Calculated properties

Formula, Case, Method, Remark, Result
OH-terminated amorphous HfO₂ (6.7 OH nm⁻²), "reaction O-H* + Hf(NO3)4 → O-Hf(NO3)3* + HNO3 at a full inhibitor layer of acetylacetone (enol) (bound by Hacac + OH* → C5H7O2* + H2O; 3.3 per nm²), 1.19 nm² cell", r²SCAN+rVV10, "not checked against measurements; one patch of a glass that a learned potential made; the inhibitors move aside, over an unknown barrier", "ΔE_rxn (separated reactants → adsorbed products) -0.11 eV; overall reaction energy, separated reactants to separated products 0.79 eV"
bare TiN(100), "reaction CCTBA → Co2(CO)6* + C6H10* (CCTBA = dicobalt hexacarbonyl tert-butylacetylene) at a full inhibitor layer of butanethiol (bound by BuSH → C4H9S* + ½ H2; 5.6 per nm²), less one molecule per cell,, 1.78 nm² cell", r²SCAN+rVV10, "not checked against measurements; a surface atom is drawn up, over an unknown barrier; from a constrained structure, not a true saddle; the inhibitors move aside, over an unknown barrier; the reference layer relaxed to a lower form", apparent activation energy relative to the separated reactants 6.45 eV
OH-terminated amorphous SiO₂ (4.1 OH nm⁻²), "reaction Co(CO)3(NO) → Co(CO)2(NO)* + CO, 1.45 nm² cell", optB88-vdW//r²SCAN+rVV10, r2SCAN+rVV10 missed its lab check on barriers; one patch of a glass that a learned potential made; the slab has a lower form, reaction barrier from the adsorbed state 1.44 eV; apparent activation energy relative to the separated reactants 0.57 eV